First-principles data

| Crystal | Space group | System | Theory | Remark | Result |
|---|---|---|---|---|---|
| gas-phase dissociation SiEt2Cl → SiEt2 + Cl | - | - | ωB97M-V//ωB97X-D3(BJ) | not checked against measurements | bond dissociation energy at 0 K 3.72 eV |
| NH adsorbed on β-Si3N4(0001) with 6.0 NH2 and 6.0 NH per nm² | - | coverage 0.67 per nm², intact | rev-vdW-DF2//r²SCAN+rVV10 | not checked against measurements; at best metastable, as a reacted form is lower in r2SCAN+rVV10 | adsorption energy (negative if bound) -1.56 eV |
| amorphous In-Ga oxide (In:Ga = 3:1) | - | In atom (bonded to 4 O; to 5 O without the defect; 3.65 Å from the defect) at an O vacancy holding one H (charge +1; as H on metal; the missing O was bonded to 3 In and 1 Ga; nearest metals Ga at 1.7 Å, In at 2.2 Å, In at 2.5 Å, Ga at 3.3 Å and In at 3.4 Å) | HSE06 on r²SCAN geometries | such values missed their lab check, which had only other elements; a learned potential made the glass | quadrupole coupling C_Q of ¹¹⁵In -317 MHz |
| amorphous SiO2 with 4.1 OH per nm² | - | reaction O-H* + Ru(dmpd)2 → O-Ru(dmpd)* + Hdmpd (Ru(dmpd)2 = bis(2,4-dimethylpentadienyl)ruthenium), 1.45 nm² cell, gas at 10 Pa | transition-state theory on HSE06-D3(BJ)//r²SCAN+rVV10 | not checked against measurements; one patch of a glass that a learned potential made; the slab has a lower form | Arrhenius activation energy of desorption of the gaseous product (250 °C) 1.28 eV; log10 of the rate constant of desorption of the gaseous product in s⁻¹ (250 °C) 7.3 |
| gas-phase reaction ZnH(SMe) → Zn + MeSH | - | - | transition-state theory on r²SCAN-D4//PBE0-D3(BJ) | not checked against measurements | log10 of the high-pressure rate constant in s⁻¹ (200 °C) -12.8; log10 of the high-pressure rate constant in s⁻¹ (300 °C) -8.2; log10 of the high-pressure rate constant in s⁻¹ (400 °C) -5.0 |
| amorphous In-Ga-Zn-O (In:Ga:Zn = 1:1:4) | - | O atom (bonded to 4 Zn; 3.11 Å from the defect) at an O vacancy holding one H (charge -1; as H on metal; the missing O was bonded to 1 Ga and 2 Zn; nearest metals Zn at 1.6 Å, Zn at 1.7 Å, Zn at 2.1 Å, Zn at 2.2 Å and Zn at 3.3 Å) | HSE06 on r²SCAN geometries | such values missed their lab check; a learned potential made the glass; it may ionize in a larger cell; metals trap two of the electrons, and in HSE06 such forms are almost never as stable as charge +1; includes a lasting rearrangement of the glass | quadrupole coupling C_Q of ¹⁷O 3.42 MHz |
| otherwise H-passivated (110) surface of Ge | - | band of the bend of GeH bonded to two Ge (the higher in wavenumber of 2 such; one mode per cell) at the reacting site after the step GeH3* → GeH* + H2(g) (at two bonded surface atoms (Ge-GeH3 and Ge-H)), 1.4 nm² cell | DFT (PBEsol) | not checked against measurements; the product may have lower forms | infrared intensity (per cell, field normal to the surface) 1.1 km/mol |
| reaction HCOOH* + O* → HCOO* + OH* on Ru(0001) precovered with 11.8 O per nm² | - | 1.02 nm² cell | harmonic transition-state theory on r²SCAN+rVV10//rev-vdW-DF2 | the same calculation in rev-vdW-DF2 missed its lab check on clean surfaces' barriers | log10 of the forward rate constant in s⁻¹ (200 °C, per site at unit coverages) 6.5; log10 of the forward rate constant in s⁻¹ (300 °C, per site at unit coverages) 7.5; log10 of the forward rate constant in s⁻¹ (400 °C, per site at unit coverages) 8.2; log10 of the backward rate constant in s⁻¹ (300 °C, per site at unit coverages) 6.9 |
| [Ni(NH3)(OH)(H2O)4]⁺(aq) | - | octahedral, triplet | ωB97M-V/SMD//B3LYP-D4 with no outer waters | - | Wiberg bond order from Ni to ammonia 0.21; Wiberg bond order from Ni to hydroxide 0.27; Wiberg bond order from Ni to water 0.14 |
| SiO2/4H-SiC (polar faces) | - | Si atom (bonded to 4 C at 1.88 to 1.97 Å; bonded to the added C; 0.7 Å into the 4H-SiC from the interface at the Si face (0001) of 4H-SiC) at interstitial C (charge 0; 1.0 Å into the amorphous SiO2 from the interface at the Si face (0001) of 4H-SiC) in a stack | HSE06 ΔSCF | atoms' shifts narrowly missed their lab check; one small model of the interface; a bond of the stack has broken; the frozen core made Si's shifts 12% too large in test molecules | core-level Si 2p binding-energy shift (relative to the same atom without the defect) 0.45 eV |
| a free-standing (011) film of 8 cation layers cut from polar orthorhombic (Pca21) HfO2 | - | polar axis c, 1×2 cell, with 3 × (F⁻ added on the positive face and O replaced by F on the negative face) per 74 Å² cell | r²SCAN+rVV10 | not checked against measurements; it may have no barrier to the lower form; only metastable | spacing between cation layers 1 and 2 (counted from the polarization's positive face) 1.442 Å; spacing between cation layers 2 and 3 (counted from the polarization's positive face) 1.882 Å; spacing between cation layers 3 and 4 (counted from the polarization's positive face) 1.703 Å; spacing between cation layers 4 and 5 (counted from the polarization's positive face) 1.763 Å; spacing between cation layers 5 and 6 (counted from the polarization's positive face) 1.774 Å; spacing between cation layers 6 and 7 (counted from the polarization's positive face) 1.809 Å |
| gas-phase dissociation Co(CO)2(NO)(OH2)⁻ (in loosely held pieces) → Co(CO)2(OH2) + NO⁻ | - | - | ωB97M-V//ωB97X-D3(BJ) | not checked against measurements; spin-contaminated | dissociation energy at 0 K 3.00 eV |
| Ni (nickel) | Fm-3m, No. 225 | C in an interstitial position (C_i), ferromagnetic, most stable site, C next to 6 Ni, C taken from diamond | r²SCAN on rescaled RPBE geometries | the same calculation in RPBE missed its lab check on heats of solution; this functional tends to overestimate metals' moments | solution energy (without zero-point energy) 1.09 eV |
| melt-quenched amorphous InGaZnO4 (quench rate 3 K/ps) | - | Ga atom (neighbours O at 1.88, 1.89, 1.92, 1.98 and 2.08 Å; nearest metal Zn at 2.87 Å), defect-free, quenched sample 1 | HSE06 ΔSCF on r²SCAN geometries | not checked against measurements; a learned potential made the glass | core-level Ga 2p binding-energy shift (relative to its element's mean in the defect-free film) 0.03 eV |
| gas-phase reaction of Co(CO)2(NO) with CH3CH2I giving the oxidative-addition product Co(C2H5)I(CO)2(NO) | - | - | ωB97M-V//ωB97X-D3(BJ) | this method missed its lab check on activation energies; spin-contaminated; backside and radical paths weren't searched | activation enthalpy at 298 K (from separated reactants, singlet path) 72.1 kJ/mol |
| RhAl (rhodium aluminide) | Pm-3m, No. 221 | Ni on the Al site (Ni_Al) | r2SCAN meta-GGA | not checked against measurements; it's magnetic in only some functionals | formation energy relative to that of Ni's most stable site (extreme Rh-rich limit, where a native defect costs no energy) 0.00 eV; formation energy relative to that of Ni's most stable site (extreme Al-rich limit, where a native defect costs no energy) 1.97 eV; formation energy relative to that of Ni's most stable site (chemical potentials midway between their two extremes) 0.34 eV |
| the gas-phase reaction AlBr3(CO) → AlBr3 + CO | - | - | a collision-limit estimate on ωB97M(2)//PBE0-D3(BJ) | not checked against measurements | log10 of an upper bound on the high-pressure rate constant in s⁻¹ (200 °C) 12.3 |
| YPdIn | P-62m | r2SCAN structure | PBEsol + Boltzmann transport with a constant mean free path | the same calculation in r2SCAN missed its lab check; may not be converged; so anisotropic that a polycrystal's value can lie far from the mean | apparent carrier density from the size of the mean Hall coefficient at 295 K 1.96 ×10²² cm⁻³; Hall mobility at 295 K per nm of mean free path 2.04 cm²/(V s) |
| polar orthorhombic (Pca21) ZrO2 with Y on 6.25% of the cation sites and Nb on 6.25% of the cation sites | - | (001) film at +2% biaxial strain, one quasi-random Zr28Y2Nb2O64 cell, single domain, axis 1 the long one and 3 along the polarization as counted from fluorite | r²SCAN+rVV10 | - | clamped-ion piezoelectric constant e33 0.61 C/m²; internal-strain part of the piezoelectric constant e33 -3.07 C/m²; clamped-ion elastic constant C33 405 GPa |
| the gas-phase reaction BiCl2(hmds) → BiCl2 + hmds | - | hmds: bis(trimethylsilyl)amido | ωB97M-V//PBE0-D3(BJ) | not checked against measurements | bond dissociation enthalpy at 298 K 260.7 kJ/mol; Gibbs energy of reaction at 298 K and 1 bar 196 kJ/mol; Gibbs energy of reaction at 500 K and 1 bar 151 kJ/mol; Gibbs energy of reaction at 700 K and 1 bar 107 kJ/mol |
| amorphous In-Ga-Zn oxide (In:Ga:Zn = 2:3:1) | - | O atom (bonded to 2 In and 1 Ga; 3.68 Å from the defect) at an O vacancy (charge 0; the missing O was bonded to 2 In, 1 Ga and 1 Zn; nearest metals Ga at 1.6 Å, In at 1.7 Å, Zn at 2.1 Å, In at 2.5 Å and In at 3.5 Å) | LAK on r²SCAN geometries | such values missed their lab check; a learned potential made the glass | quadrupole coupling C_Q of ¹⁷O 5.40 MHz |
| SiICH2CHCH2* → CH2CHCH2* + SiI* on Co/Si-terminated CoSi(100) | - | - | rev-vdW-DF2 | not checked against measurements | reaction energy (each species adsorbed separately) 0.21 eV |
| gaseous IrCp(CO)(SMe2) | - | - | ωB97M-V//PBE0-D3(BJ) | - | ground-state spin multiplicity 1 |
| clean W(110) | - | reaction HfCp(OMe)3 → C8H13HfO3* + H* (by C-H scission; HfCp(OMe)3 = (cyclopentadienyl)trimethoxohafnium) at a full inhibitor layer of aniline (bound by aniline → C6H6N* + ½ H2; 2.0 per nm²), 1.48 nm² cell | rev-vdW-DF2//r²SCAN+rVV10 | not checked against measurements | transition-state energy (relative to the separated reactants) -0.27 eV; activation barrier (from the adsorbed state) 0.64 eV; shift of the transition-state energy by the inhibitor (inhibited less uninhibited surface, each at its best site) 2.40 eV; reaction energy (from the separated reactants to the adsorbed products) -1.05 eV |